compound, space group, system, theory, remark, result
H-terminated Si(111) with one H per top-layer Si atom, -, "etch step (*Si)SiBr3 + Br(g) → *Si• + SiBr4(g) (Br• breaking the last Si-Si back bond; once the site has reacted with 2 HBr), 1.15 nm² cell", r²SCAN+rVV10, this method missed its lab check on barriers; semilocal DFT tends to lower or remove radicals' barriers; the path was followed in a higher electronic state, activation barrier (from the adsorbed state) 0.59 eV; reverse barrier (from the adsorbed products) 2.76 eV
zinc-blende GaAs, F-43m, "Ga on As's site next to interstitial H, charge -1, atom: As with 4 Ga at 2.42 to 2.45 Å, 3.9 Å from the defect", r2SCAN, -, Bader charge of As (ground state) -0.67 e; change in the Bader charge of As (from the perfect crystal) 0.00 e
amorphous oxide with a metal composition of In:Ga:Zn = 1:4:1, -, "Zn atom (bonded to 4 O at 1.90 to 2.00 Å), defect-free, quenched sample 6", LAK on r²SCAN geometries, such values missed their lab check; a learned potential made the glass, quadrupole coupling C_Q of ⁶⁷Zn -13.4 MHz
reaction AlH(CH3)2* → Al(CH3)2* + H* on Al-terminated γ-TiAl(110) precovered with 17.5 F per nm², -, 1.37 nm² cell, r²SCAN+rVV10//rev-vdW-DF2, "the same calculation in rev-vdW-DF2 missed its lab check on clean surfaces' barriers; the surface itself rearranges; the layer has a lower arrangement that the search missed; the barrier may be too high, as the path starts above the reactants' lowest state; the layer rearranges into a higher form than its reference, and a lower one may exist; the search may have missed a lower arrangement of the layer; may include a further rebuilding of the surface; the slab's lower magnetic state isn't used", reverse activation barrier from the separately adsorbed products 2.05 eV